Simulation summary

Formula, System, Functional, Remark, Surface stress f along the 5.27 Å cell axis (f > 0 for tension) [N/m], "Transverse surface stress (90° to the 5.27 Å cell axis, tensile > 0) [N/m]", Absolute shear surface stress along the 5.27 Å lattice vector [N/m]
freestanding (110)-oriented monoclinic Hf0.5Zr0.5O2 (P21/c) thin film with a thickness of 8 cation layers, "Hf and Zr in alternate planes, with 1 × (3 O replaced by 2 N) on each face per 38 Å² cell", r2SCAN+rVV10, not checked against measurements, -1.71, 3.81, 0.56